Simulation summary

Crystal & Space group & Case & Theory & Remark & Smallest-magnitude principal value of the ⁶⁹Ga hyperfine tensor [MHz] & Gallium-69 hyperfine parameter along the principal axis of second-strongest coupling [MHz] & ⁶⁹Ga A-tensor eigenvalue of largest magnitude [MHz] \\
\hline
β-gallium oxide & C2/m & Be$_{Ga}$-H$_{i}$, charge +1, spin 1/2, on the Ga site with 4 O at a mean 1.84 Å, about C1 symmetry, nucleus: Ga with 4 O at 1.83 to 1.87 Å, 3.23 Å from the atom with the most spin & HSE & the isotropic part lacks core polarization & -25.0 & -26.4 & -26.9 \\
wurtzite GaN & P63mc & Pd on Ga's site, charge 0, spin 3/2, about C3v symmetry, nucleus: Ga with 4 N at 1.94 to 1.95 Å, 3.21 Å from the atom with the most spin, mean of 3 alike & HSE & the isotropic part lacks core polarization & -6.86 & -8.54 & -9.54 \\